Calculated properties

TiN (100), bare, reaction Co(CO)3(NO) → O* + C3CoNO3*, cell footprint 1.16 nm² by r2SCAN+rVV10 (remark: its electronic state is in doubt; other bonds change too) -> q_Bader of the reacting N atom at the transition state -0.79 e, q_Bader of the reacting O atom at the transition state -0.79 e
a-HfO₂ with a surface OH coverage of 6.7 per nm², reaction O-H* + MoO2Cl2 → O-MoO2Cl* + HCl at a full inhibitor layer of 3-hexyne (bound by hexyne + H* → C6H11*; 2.5 per nm²), less one molecule per cell,, cell footprint 1.19 nm² by optB88-vdW//r2SCAN+rVV10 (remark: not checked against measurements; from a constrained structure, not a true saddle; one patch of a glass that a learned potential made) -> apparent activation energy relative to the separated reactants -1.02 eV, ΔE_TS, inhibited minus uninhibited surface, each at its best site -0.06 eV